According to AM05, CuBaGe2 (R-3m, #166) has a ΔHf of -0.4 eV atom⁻¹.

At the r2SCAN level, Au3Ir (I4/mmm, #139) shows a ΔHf of 0.4 eV atom⁻¹.

According to PBEsol, Cu2Au4Sc2B (I4/mmm, #139) has a ΔHf of -0.3 eV atom⁻¹.

At the optPBE-vdW level, HfCu2Te3 (P21/m, #11) (remark: doubtful: it includes the strain energy of another functional's geometry) shows a ΔHf of -0.4 eV atom⁻¹.

At the PBEsol level, Ni2YCaAs2 (P-3m1, #164) shows a ΔHf of -1.0 eV atom⁻¹.

At the r2SCAN level, ordered Mg0.25Hg0.75Se0.5Te0.5 (Cmm2, #35) shows a ΔHf of -0.5 eV atom⁻¹.

According to PET-OMAD-S (machine-learned potential), Mg3CaAsSe2Cl (Immm, #71) has a ΔHf of -1.3 eV atom⁻¹.

According to r2SCAN, PbSn4 (I4/m, #87) has a ΔHf of 0.2 eV atom⁻¹.

According to MACE-MPA-0 (machine-learned potential), AuZnRbS2 (Cmme, #67) has a ΔHf of -0.8 eV atom⁻¹.

According to mBEEF, La3ScO (Pm-3m) has a ΔHf of -1.2 eV atom⁻¹.

At the BEEF-vdW level, ordered La3PSe1.5S0.5 (C2, #5) (remark: doubtful: it includes the strain energy of another functional's geometry) shows a ΔHf of -2.0 eV atom⁻¹.

At the OFR2 level, InCuSn2 (P4/mmm, #123) shows a ΔHf of 0.3 eV atom⁻¹.